DFT results

## m-ZrO₂, yttrium–silicon defect pair (Y_Zr–Si_Zr), charge 0, spin 1/2, about C1 symmetry, nucleus: Zr with 7 O at 2.05 to 2.22 Å, 2.19 Å from the atom with the most spin
r2SCAN on HSE06 geometries results
remark: a lower, rearranged state exists; the sign means little, as η is near 1
e²qQ/h (⁹¹Zr): -29.3 MHz

## ordered Hf₀.₅Zr₀.₅O₂ [Pc], tantalum–scandium defect pair (Ta_Hf–Sc_Hf), polar orthorhombic phase, Hf and Zr in alternate (001) planes, charge -1, spin 1/2, about C1 symmetry, nucleus: Zr with 7 O at 2.04 to 2.26 Å, 3.44 Å from the atom with the most spin
HSE results
remark: not checked against measurements; the sign means little, as η is near 1
e²qQ/h (⁹¹Zr): -17.6 MHz
η_EFG: 0.90

## zircon-type ZrSiO₄, yttrium–nitrogen defect pair (Y_Zr–N_O), charge 0, spin 1, about Cs symmetry, nucleus: Zr with 7 O at 2.06 to 2.30 Å and 1 N at 2.26 Å, 2.26 Å from the atom with the most spin
DD-PBE0 on HSE06 geometries results
e²qQ/h (⁹¹Zr): -16.0 MHz
integrated spin magnetization in the atom's Voronoi volume: -0.018 electrons

## α-Al₂O₃ [R3̄c], hydrogen–zirconium defect pair (Hᵢ–Zr_Al), charge -1, spin 1/2, about C1 symmetry, nucleus: Zr with 1 H at 1.77 Å and 6 O at 2.07 to 2.22 Å, part of the defect and with the most spin
HSE results
remark: not checked against measurements
e²qQ/h (⁹¹Zr): -48.2 MHz
η_EFG: 0.52

## HfO2 [Pca21], Zr on Hf's site next to interstitial O, charge -1, spin 1/2, about C1 symmetry, nucleus: Zr with 8 O at 2.05 to 2.32 Å, part of the defect, 4.3 Å from the atom with the most spin
HSE results
remark: this charge is never the stable one; the electron may be partly the host's own
e²qQ/h (⁹¹Zr): -20.2 MHz
η_EFG: 0.21
integrated spin magnetization in the atom's Voronoi volume: 0.020 electrons
s contribution to the site's PAW-sphere spin magnetisation: 0.002 electrons
p contribution to the site's PAW-sphere spin magnetisation: 0.002 electrons
d-projected spin magnetization within the atom's PAW sphere: 0.012 electrons